{"compound": "monoclinic Na2 O3 Ru1", "space_group": "C2/m", "method": "DFT-PBEsol", "density of states N(E) averaged over approximately EF ± 0.4 eV [states/eV per atom]": 0.434, "spin polarization around the Fermi energy [%]": -43.11, "max. atomic spin moment ms [μ_B]": 1.388}